DFT results

[RPBE] intergranular diffusion of Cu along the Σ9 (221)[1-10] symmetric tilt boundary in fcc Ir (remark: the same calculation in r2SCAN missed its lab check): energy difference between substitutional Cu and the most stable state of Cu there = 0.00 eV, energy of the Cu–vacancy complex on Ir sites above the most stable Cu configuration there = 1.21 eV, Cu interstitial(cy) energy relative to the Cu ground-state configuration there = 1.24 eV